First-principles data

GGA-PBEsol predicts that Al$_2$InPAs$_2$ in I$\bar{4}$m2 (at 2 GPa) has a hole mass (harmonic mean over directions) of 0.214 m_e.
GGA-PBEsol gives InSc$_2$YN$_4$ in Cm ([100] axis strained uniaxially by +1%) a hole mass (harmonic mean over directions) of 0.413 m_e, an energy relative to the unstrained cell of 1.159 meV/atom and a uniaxial stress, positive in tension of 3.178 GPa.
PBE+D3(BJ) gives WMo3S6Se2 in Cm (at 1.5 GPa) a hole mass (harmonic mean over directions) of 0.703 m_e.
DFT-LDA predicts that cubic rubidium tribromoplumbate in Pm$\bar{3}$m has a hole mass (harmonic mean over directions) of 0.114 m_e.
WC gives Ba3ZrTi2O9 in Amm2 (+2% biaxial strain in the (100) plane) a hole mass (harmonic mean over directions) of 1.429 m_e.
GGA-PBEsol gives caesium copper trichloride in C222$_1$ (+0.5% (001) biaxial strain) a hole mass (harmonic mean over directions) of 2.273 m_e, an energy relative to the unstrained cell of 0.049 meV/atom and a mean in-plane stress, positive in tension of 0.165 GPa.
DFT-LDA gives ordered Ba$_{0.5}$Ca$_{0.5}$HfO$_3$ in P4mm a hole mass (harmonic mean over directions) of 1.717 m_e.
DFT-LDA gives As2Se3 in C2/m (+1% uniaxial strain along [001]) (remark: doubtful: the k-points may have missed a band edge, or a crossing of bands) a hole mass (harmonic mean over directions) of 0.203 m_e.
PBEsol+D3 gives ordered SnGe$_{0.5}$Si$_{1.5}$N$_4$ in C2 (remark: doubtful) a hole mass (harmonic mean over directions) of 1.463 m_e.
GGA-PBEsol gives CaSrTi2O6 in P4/mmm (at 6 GPa) (remark: doubtful) a hole mass (harmonic mean over directions) of 1.083 m_e.
GGA-PBE gives ordered Sn$_{0.5}$Si$_{0.5}$O$_2$ in P2$_1$ (+3% (001) biaxial strain) (remark: doubtful) a hole mass (harmonic mean over directions) of 3.919 m_e.
GGA-PBE gives SnCSi$_2$O$_8$ in P3 (with the lattice vectors of GeCSi$_2$O$_8$) a hole mass (harmonic mean over directions) of 2.256 m_e.
GGA-PBE predicts that B$_6$PN$_5$ in P31m has a hole mass (harmonic mean over directions) of 0.664 m_e.
DFT-LDA predicts that zinc aluminum selenide in I$\bar{4}$2m (remark: doubtful) has a hole mass (harmonic mean over directions) of 0.384 m_e.
r²SCAN predicts that 2H-silver aluminium oxide (+1.5% (0001) biaxial strain) (remark: doubtful) has a hole mass (harmonic mean over directions) of 2.215 m_e.
DFT-LDA gives manganese selenophosphate in R$\bar{3}$ ([11$\bar{2}$0]–[1$\bar{1}$00] shear strain: +3%) (remark: doubtful) a hole mass (harmonic mean over directions) of 0.993 m_e.
GGA-PBE predicts that ordered In$_{0.5}$Ga$_{0.5}$Se$_{0.25}$Te$_{0.75}$ in Fmm2 (+1.5% (100) biaxial strain) has a hole mass (harmonic mean over directions) of 0.349 m_e, an energy relative to the unstrained cell of 1.414 meV/atom and a mean in-plane stress, positive in tension of 0.511 GPa.
GGA-PBEsol predicts that SrSb2O6 in P-31m (on the lattice of SrBi2O6) has a hole mass (harmonic mean over directions) of 3.720 m_e.
PBE+D3(BJ) predicts that InB$_6$N$_7$ in Fmm2 has a hole mass (harmonic mean over directions) of 1.189 m_e.
GGA-PBEsol gives TiGe$_3$O$_8$ in C2/m (+1% (010) biaxial strain) a hole mass (harmonic mean over directions) of 1.490 m_e, an energy relative to the unstrained cell of 1.882 meV/atom and a mean in-plane stress, positive in tension of 3.475 GPa.
GGA-PBEsol predicts that Al$_3$AsSb$_2$ in Cc has a hole mass (harmonic mean over directions) of 0.193 m_e and an energy relative to the Imm2 order of -2.486 meV/atom.
r2SCAN+rVV10 predicts that an atomically thin sheet of ordered GeSe$_{0.5}$Te$_{0.5}$ has a hole mass (harmonic mean over directions) of 0.141 m_e.
GGA-PBEsol gives AlAg$_2$YH$_8$ in I$\bar{4}$ a hole mass (harmonic mean over directions) of 0.798 m_e.
DFT-LDA predicts that an atomically thin sheet of cadmium diiodide has a hole mass (harmonic mean over directions) of 0.604 m_e.
DFT-LDA gives SnSe2 in Ibam (remark: doubtful) a hole mass (harmonic mean over directions) of 1.529 m_e.
DFT-LDA predicts that InAlO$_3$ in R3c has a hole mass (harmonic mean over directions) of 2.536 m_e, a shear modulus (Hill average) of 108.0 GPa, a Young's modulus (Hill average) of 273.4 GPa, an elastic constant C11 of 400.8 GPa and an elastic constant C12 of 167.2 GPa.
GGA-PBEsol gives CdZn4Se5 in R3m a hole mass (harmonic mean over directions) of 0.273 m_e.
GGA-PBE gives ordered Sn$_{0.2}$Si$_{0.8}$ in Cm (+1% (010) biaxial strain) (remark: doubtful: the gap is so narrow that the bands may be inverted) a hole mass (harmonic mean over directions) of 0.175 m_e.
r²SCAN predicts that ferric niobate in Cmmm has a hole mass (harmonic mean over directions) of 1.033 m_e and a largest spin moment on one atom of 3.891 μB.
TPSS predicts that ordered Cd$_{0.25}$Zn$_{0.75}$S in P3m1 (biaxially strained by +2% in the (0001) plane, cell otherwise fixed) has a hole mass (harmonic mean over directions) of 0.502 m_e.
GGA-PBEsol predicts that GaAl5As6 in Pmm2 (+1% uniaxial strain along [010]) has a hole mass (harmonic mean over directions) of 0.205 m_e, an energy relative to the unstrained cell of 0.728 meV/atom and a uniaxial stress, positive in tension of 1.037 GPa.
PBE+D3 gives tripotassium phosphide in P6$_3$/mmc ([1$\bar{1}$00]–[0001] shear strain: +5.4%) (remark: doubtful: the gap is so narrow that the bands may be inverted) a hole mass (harmonic mean over directions) of 1.625 m_e.